Calculated properties

formula	system	method	remark	result
amorphous WO3 with 4.1 OH per nm² (a model of tungsten's native oxide), carrying the product of MoO2(acac)2 → MoO2(acac)* + acac*	H2 adsorbed, 1.46 nm² supercell	r2SCAN+rVV10	one patch of a glass that a learned potential made; the precursor's own reaction is doubtful	minimum interatomic distance between H of the adsorbed molecule and O of the substrate surface 2.63 Å; adsorbate net charge from Bader analysis 0.00 e
amorphous SiO2 with 4.1 OH per 100 Å² of surface	dicarbonyl(cyclopentadienyl)cobalt adsorbed on a full inhibitor layer of bis(dimethylamino)dimethylsilane (bound by SiMe2(NMe2)2 + H* → SiC4H12N* + C2H7N; 2.1 per nm²), less one molecule per cell,, 1.45 nm² supercell	r2SCAN+rVV10	one patch of a glass that a learned potential made; the reference layer relaxed to a lower form; the slab has a lower form	minimum interatomic distance between H of the adsorbed molecule and O of the substrate surface 2.38 Å; Δz of the precursor's Co from the undisturbed layer's top heavy atom, positive above it -0.6 Å; adsorbate net charge from Bader analysis 0.00 e
amorphous MoO3 with 4.1 OH/nm² (model of the native oxide on Mo)	tricarbonyl(trimethylenemethane)ruthenium adsorbed on a full inhibitor layer of bis(dimethylamino)dimethylsilane (bound by SiMe2(NMe2)2 + H* → SiC4H12N* + C2H7N; 2.0 per nm²), 1.46 nm² supercell	r2SCAN+rVV10	one patch of a glass that a learned potential made	minimum interatomic distance between H of the adsorbed molecule and O of the substrate surface 2.41 Å; Δz of the precursor's Ru from the undisturbed layer's top heavy atom, positive above it 0.9 Å; adsorbate net charge from Bader analysis 0.00 e
AlN(0001), with NH2 on three in four of the top Al atoms and NH3 on the rest, carrying the product of Mo(cht)(CO)3 → Mo(cht)(CO)2* + CO	H2 adsorbed, 1.00 nm² cell	r2SCAN+rVV10	the polar slab has an unscreened field	minimum interatomic distance between H of the adsorbed molecule and O of the substrate surface 2.85 Å; adsorbate net charge from Bader analysis 0.00 e